First-principles data

Bi substituting for Sn (site 4 of 6) in AuCuInSn3 (P3m1) (1 in 18) was studied in LDA, where its density of states within about 0.4 eV of the Fermi level equals 0.385 states/eV per atom.

Within GGA-PBEsol, UCo3 (C2/m) is found to have a density of states within about 0.4 eV of the Fermi level of 1.606 states/eV per atom.

Within MS1, a neutral Mg-on-Ti antisite (Mg_{Ti}) in Cu₄TiMg (P4/mmm) (periodic cell with 24 atoms) is found to have a density of states within about 0.4 eV of the Fermi level of 0.448 states/eV per atom, a spin polarisation near the Fermi level of 8.71 % and a largest spin moment on one atom of 0.529 μB.

Te substituting for Sb in In4N2PSb (Amm2) (1 in 4) was studied in r²SCAN, where its density of states within about 0.4 eV of the Fermi level equals 0.145 states/eV per atom.

Within optB88-vdW, Sr replacing Ca (Sr_{Ca}) in Pd₄MgCa₂Sb₃ (P4̄m2) (1 of 8 replaced) is found to have a density of states within about 0.4 eV of the Fermi level of 0.476 states/eV per atom.

Zn₂Cu₄Y (I4/mmm) was studied in GGA-PBEsol, where its density of states within about 0.4 eV of the Fermi level equals 0.414 states/eV per atom.

Within BEEF-vdW, RhCoNb₆ (Pm3̄) is found to have a density of states within about 0.4 eV of the Fermi level of 1.022 states/eV per atom and an energy of mixing from Nb3Rh and Nb3Co in the Pm-3n structure of 3.686 meV/atom.

Within HSE, Sn replacing Al (Sn_{Al}) (next to 8 Al and 4 Zr) in Al₅Ti₂Zr (I4/mmm) (1 of 25 replaced) is found to have a density of states within about 0.4 eV of the Fermi level of 0.367 states/eV per atom.

Within HSE, Si replacing C (Si_{C}) (site 4 of 4) in NbTa₇C₈ (P2/m) (1 of 16 replaced) is found to have a density of states within about 0.4 eV of the Fermi level of 0.259 states/eV per atom.

Within v2-sregTM, a neutral Te-on-S antisite (Te_{S}) (site 6 of 7) in Mo₂Ti₂S₇Te (P3m1) (periodic cell with 36 atoms) is found to have a density of states within about 0.4 eV of the Fermi level of 0.346 states/eV per atom, a spin polarisation near the Fermi level of 15.59 % and a largest spin moment on one atom of 0.489 μB.

Within vdW-DF3-opt1, a neutral Sr vacancy (V_{Sr}) (17-fold site) in Zn₂Mg₉Sr₃ (Immm) (periodic cell with 42 atoms) is found to have a density of states within about 0.4 eV of the Fermi level of 0.575 states/eV per atom.

A neutral Ag-on-Au antisite (Ag_{Au}) in Ag₂AuMg₃ (P3̄m1) (periodic cell with 36 atoms) was studied in r²SCAN+SOC (remark: doubtful), where its density of states within about 0.4 eV of the Fermi level equals 0.257 states/eV per atom.

Within r²SCAN, Ag substituting for Si in Cr3Si (Pm-3n) (1 in 8) is found to have a density of states within about 0.4 eV of the Fermi level of 0.658 states/eV per atom.

Pt₃Mg₅ (I4/mcm) was studied in r²SCAN+SOC, where its density of states within about 0.4 eV of the Fermi level equals 0.350 states/eV per atom.

Within HISS, Cl replacing S (Cl_{S}) in Y₄SeS₂ (R3̄m) (1 of 8 replaced) is found to have a density of states within about 0.4 eV of the Fermi level of 0.441 states/eV per atom.

F substituting for O in La4Cu2O (I4/mmm) (1 in 5) was studied in r²SCAN+D4, where its density of states within about 0.4 eV of the Fermi level equals 0.759 states/eV per atom.

Ni₂Ti₂ZrHf₃ (I4mm) was studied in GGA-PBEsol, where its density of states within about 0.4 eV of the Fermi level equals 1.057 states/eV per atom and its energy of mixing from Hf2TiNi and Zr2TiNi in the P4/mmm structure equals -0.274 meV/atom.

Within GGA-PBEsol, Pb substituting for Mg (6-fold site) in SrMg5 (P6/mmm) (3.33% Pb) is found to have a density of states within about 0.4 eV of the Fermi level of 0.544 states/eV per atom.

Within vdW-DF3-opt1, In₃RhLa₃Si₂ (P31m) (remark: doubtful: the average over energy may be far from the value at the Fermi level itself, and can even change the other way) is found to have a density of states within about 0.4 eV of the Fermi level of 0.478 states/eV per atom.

Within HSE, Ge replacing Sn (Ge_{Sn}) (site 5 of 5) in Sn₅Ni₅NbZr₄ (R3m) (1 of 15 replaced) is found to have a density of states within about 0.4 eV of the Fermi level of 0.209 states/eV per atom.

HfZr5C5 (P-1) was studied in r²SCAN+SOC, where its density of states within about 0.4 eV of the Fermi level equals 0.298 states/eV per atom.

A neutral Ni vacancy (V_{Ni}) (site 3 of 4) in Ni₉TaSb₂ (P4/mmm) (periodic cell with 48 atoms) was studied in GGA-PBEsol, where its density of states within about 0.4 eV of the Fermi level equals 0.645 states/eV per atom.

A neutral Ca-on-Bi antisite (Ca_{Bi}) in Bi₃Ca₅ (P6₃/mcm) (periodic cell with 32 atoms) was studied in r²SCAN, where its density of states within about 0.4 eV of the Fermi level equals 0.349 states/eV per atom.

Au₅Ba₂Ge₃ (P4̄m2) was studied in vdW-DF2, where its density of states within about 0.4 eV of the Fermi level equals 0.347 states/eV per atom.